At the DFT (PBEsol) level, O at a vacancy of Pt near Pt on Al's site in PtAl (P213) (remark: not checked against measurements) shows a formation energy relative to that of off-center O on Al's site of -1.17 eV.